With RPBE, we obtain for the (111) surface of Ba2ZnSb (space group Fm-3m) a dissociative adsorption barrier of gas-phase NH3 (RPBE) of 0.89 eV, a RPBE activation energy for NH3* dissociation of 1.34 eV, a transition-state energy E_TS for dissociative adsorption of NH3 with the RPBE functional of 0.89 eV, an adsorption energy of intact NH3 (RPBE) of -0.46 eV and an E_ads(dissociated NH3, adjacent fragments, RPBE) of -0.68 eV.
Calculations on Ba5Ta2O10 (space group C2) (compare: mixture) with PBE against the same mixture yield an energy above the competing phase assemblage with the Perdew-Burke-Ernzerhof functional of 29 meV per atom.
With r2SCAN+rVV10, we obtain for V2Mo2O11 (space group P-1) an average volume per atom of 12.7 Å³/atom.
With GGA-PBE, we obtain for the (100) surface of Sr3Pb (space group Pm-3m) a surface formation energy of 0.49 J/m2.